formula  system  functional  remark  result
amorphous Ga2O3  one triplet O2 molecule, at one cell's bottleneck, centred 1.44 Å from the nearest atom of the undisturbed glass, closest contact O to Ga 2.16 Å, at the transition state  r²SCAN+rVV10  a learned potential made the glass; bonds of the glass change; the search can miss sites where the gas takes an electron or reacts; the gas only turns or shifts at the saddle; the gas is partly an ion, which semilocal DFT favours; some of the gas's spin passes to the glass; the barrier is only a lower bound for its path; a lower path may be missing  harmonic wavenumber ν̃ of the highest-frequency guest mode in a rigid glass matrix 1270 1/cm; ω_harm of the guest (2nd highest mode, fixed host) 410 1/cm; 3rd highest harmonic eigenfrequency of the guest with the glass immobilised 300 1/cm; 4th highest harmonic normal-mode frequency of the gas species with the glass network fixed 230 1/cm; 5th highest harmonic normal-mode frequency of the gas species with the glass network fixed 200 1/cm
a-GeS2  one HF molecule, saddle point at a single cell's diffusion bottleneck, whose center is 3.3 Å from the closest atom of the guest-free glass, closest contact d(H–S) = 2.70 Å  r²SCAN+rVV10  a learned potential made the glass  harmonic wavenumber ν̃ of the highest-frequency guest mode in a rigid glass matrix 3950 1/cm; ω_harm of the guest (2nd highest mode, fixed host) 230 1/cm; 3rd highest harmonic eigenfrequency of the guest with the glass immobilised 100 1/cm; 4th highest harmonic normal-mode frequency of the gas species with the glass network fixed 60 1/cm; 5th highest harmonic normal-mode frequency of the gas species with the glass network fixed 30 1/cm
a-HfAl2O5  one Ar atom, saddle point at a single cell's diffusion bottleneck, whose center is 1.09 Å from the closest atom of the guest-free glass, closest contact d(Ar–O) = 2.43 Å  r²SCAN+rVV10  a learned potential made the glass; bonds of the glass change; one of the path's saddles is unconfirmed, so the barrier may be too low  harmonic wavenumber ν̃ of the highest-frequency guest mode in a rigid glass matrix 310 1/cm; ω_harm of the guest (2nd highest mode, fixed host) 220 1/cm
a-TiSi2O6  one HCl molecule, static, min.-energy site, 1 cell, d(center–nearest atom) = 2.96 Å in pristine glass, min. contact d(H···O) = 1.66 Å  r²SCAN+rVV10  a learned potential made the glass; for the intact gas, which may also react with the glass  harmonic wavenumber ν̃ of the highest-frequency guest mode in a rigid glass matrix 2290 1/cm; ω_harm of the guest (2nd highest mode, fixed host) 650 1/cm; 3rd highest harmonic eigenfrequency of the guest with the glass immobilised 550 1/cm; 4th highest harmonic normal-mode frequency of the gas species with the glass network fixed 150 1/cm; 5th highest harmonic normal-mode frequency of the gas species with the glass network fixed 90 1/cm; 6th highest harmonic normal-mode frequency of the gas species with the glass network fixed 40 1/cm
a-Sc2O3  one He atom, at one cell's bottleneck, in a ring of 3 Sc and 3 O atoms, centred 1.82 Å from the nearest atom of the undisturbed glass, closest contact He to O 2.01 Å, at the transition state  r²SCAN+rVV10  a learned potential made the glass  harmonic wavenumber ν̃ of the highest-frequency guest mode in a rigid glass matrix 770 1/cm; ω_harm of the guest (2nd highest mode, fixed host) 650 1/cm
a-MgSiO3  one Ne atom, at one cell's bottleneck, in a ring of 4 Mg, 1 Si and 5 O atoms, centred 2.02 Å from the nearest atom of the undisturbed glass, closest contact Ne to Mg 2.27 Å, at the transition state  r²SCAN+rVV10  a learned potential made the glass; bonds of the glass change; counted from a lower form of the glass  harmonic wavenumber ν̃ of the highest-frequency guest mode in a rigid glass matrix 300 1/cm; ω_harm of the guest (2nd highest mode, fixed host) 270 1/cm
a-GeSe2  one NH3 molecule, static, min.-energy site, 1 cell, d(center–nearest atom) = 2.79 Å in pristine glass, min. contact d(N···Ge) = 1.99 Å  r²SCAN+rVV10  a learned potential made the glass; bonds of the glass change  harmonic wavenumber ν̃ of the highest-frequency guest mode in a rigid glass matrix 3300 1/cm; ω_harm of the guest (2nd highest mode, fixed host) 3260 1/cm; 3rd highest harmonic eigenfrequency of the guest with the glass immobilised 3190 1/cm; 4th highest harmonic normal-mode frequency of the gas species with the glass network fixed 1570 1/cm; 5th highest harmonic normal-mode frequency of the gas species with the glass network fixed 1560 1/cm; 6th highest harmonic normal-mode frequency of the gas species with the glass network fixed 1270 1/cm
silicon-rich amorphous SiN:H network in which H makes up 13% of the atoms (Si52N56H16 cell)  one He atom, static, min.-energy site, 1 cell, d(center–nearest atom) = 2.14 Å in pristine glass, min. contact d(He···H) = 2.16 Å  r²SCAN+rVV10  the glass is a bond-switching model  harmonic wavenumber ν̃ of the highest-frequency guest mode in a rigid glass matrix 280 1/cm; ω_harm of the guest (2nd highest mode, fixed host) 160 1/cm; 3rd highest harmonic eigenfrequency of the guest with the glass immobilised 110 1/cm
a-SnO2  one Ne atom, static, min.-energy site, 1 cell, d(center–nearest atom) = 1.88 Å in pristine glass, min. contact d(Ne···O) = 2.38 Å  r²SCAN+rVV10  a learned potential made the glass  harmonic wavenumber ν̃ of the highest-frequency guest mode in a rigid glass matrix 290 1/cm; ω_harm of the guest (2nd highest mode, fixed host) 190 1/cm; 3rd highest harmonic eigenfrequency of the guest with the glass immobilised 130 1/cm
a-Ta3N5  one Ar atom, at one cell's bottleneck, in a ring of 5 Ta and 5 N atoms, centred 1.78 Å from the nearest atom of the undisturbed glass, closest contact Ar to N 2.44 Å, at the transition state  r²SCAN+rVV10  a learned potential made the glass; bonds of the glass change; a lower path may be missing  harmonic wavenumber ν̃ of the highest-frequency guest mode in a rigid glass matrix 350 1/cm; ω_harm of the guest (2nd highest mode, fixed host) 230 1/cm
a-CaMgSi2O6  one Ar atom, static, min.-energy site, 1 cell, d(center–nearest atom) = 2.59 Å in pristine glass, min. contact d(Ar···O) = 2.83 Å  r²SCAN+rVV10  a learned potential made the glass  harmonic wavenumber ν̃ of the highest-frequency guest mode in a rigid glass matrix 180 1/cm; ω_harm of the guest (2nd highest mode, fixed host) 120 1/cm; 3rd highest harmonic eigenfrequency of the guest with the glass immobilised 100 1/cm